1. Hf₃SiC (Pm3̄m): GGA-PBEsol frequency of the lowest Γ-point optical mode (negative values denote imaginary frequencies) 39.87 cm^-1
2. GaAl3PSb3 (Cm): r2SCAN meta-GGA frequency of the lowest Γ-point optical mode (negative values denote imaginary frequencies) 53.57 cm^-1
3. AlHf4N4 (I4/m): GGA-PBEsol frequency of the lowest Γ-point optical mode (negative values denote imaginary frequencies) 126.7 cm^-1
4. silver tungsten sulfide (I4̄2m), uniaxial strain ∥ [100]: +3%, transverse dimensions constant: rVV10 frequency of the lowest Γ-point optical mode (negative values denote imaginary frequencies) 40.81 cm^-1